Ti<sub>2</sub>CN (No. 59), -0.8% strain applied along the [100] axis / PBEsol / average volume per atom: 9.6 Å^3/atom
HfTiO4 (P21212) / PBE (remark: doubtful: it includes the strain energy of another functional's geometry) / energy difference ΔE with respect to the P4/nbm phase: -6.950 meV/atom
HfZrMo<sub>4</sub> (No. 216), P = 5 GPa / PBEsol (remark: without LO-TO splitting) / ω<sub>max</sub>(Γ): 354 cm-1
Ru<sub>2</sub>N (No. 166), under +5.4% shear between [0001] and [1-100] / rSCAN / average DOS within approximately ±0.2 eV of the Fermi level: 1.032 states/eV per atom / Fermi-surface average of v<sub>F</sub>: 4.348 10⁵ m/s / E<sub>strained</sub> − E<sub>unstrained</sub>: 4.575 meV/atom / shear stress σ<sub>s</sub>: 2.207 GPa
YAgTe<sub>2</sub> (No. 113), +1% strain applied along the [110] axis / PBEsol / softest optical mode frequency at q = 0 (negative if unstable): 44.13 cm-1
Cd<sub>2</sub>SeTe (No. 156) / AM05 / formation energy from the elements: -0.39 eV/atom
InOBr (No. 59), +1.5% strain applied along the [010] axis / vdW-DF-cx / average volume per atom: 22.2 Å^3/atom
Sc<sub>3</sub>GaN<sub>4</sub> (No. 47) / r2SCAN / average volume per atom: 10.9 Å^3/atom